Cobalt interstitial at the 90° Shockley partial in cubic Si (space group Fd-3m) (Burgers vector 1/6⟨112⟩, line along ⟨110⟩, glide plane (111), core structure: glide set, with the single-period reconstruction, one defect per 15.4 Å of line) was studied in HSE06 on r2SCAN geometries (remark: the same calculation in r2SCAN missed its lab check; the clean core has a lower form, which was corrected for), where its binding energy to the dislocation (positive = attractive) at a Fermi level 0.1 eV above the VBM equals 0.09 eV and its binding energy to the dislocation (positive = attractive) at a Fermi level 0.98 eV above the VBM equals 0.52 eV.
Within HSE06 on r2SCAN geometries, germanium replacing silicon at the carbon core of the Lomer edge dislocation in cubic SiC (space group F-43m) (Burgers vector 1/2⟨110⟩, line along ⟨110⟩, glide plane (001), core structure: 5/7 ring, one defect per 12.3 Å of line) (remark: the same calculation in r2SCAN missed its lab check in Si; the crystal between the cell's cores is strongly sheared) is found to have a defect–dislocation binding energy for q = 0, positive for attraction of 0.60 eV.
Within dielectric-dependent r2SCAN hybrid on r2SCAN geometries, Si on Ga's site at the Ga core of the Lomer edge dislocation in GaAs (space group F-43m) (Burgers vector 1/2⟨110⟩, line along ⟨110⟩, glide plane (001), core structure: 5/7 ring, one defect per 16.0 Å of line) (remark: the same calculation in r2SCAN missed its lab check in Si; includes the potential of a charged line, which depends on the cell; the crystal between the cell's cores is strongly sheared) is found to have a defect–dislocation binding energy for q = +1, positive for attraction of 1.05 eV.
P-site Sb at the 30° In-core Shockley partial in cubic InP (space group F-43m) (Burgers vector 1/6⟨112⟩, line along ⟨110⟩, glide plane (111), core structure: glide set, with its core atoms paired along the line, one defect per 16.7 Å of line) was studied in r²SCAN (remark: this method missed its lab check in Si), where its defect–dislocation binding energy for q = 0, positive for attraction equals 0.33 eV.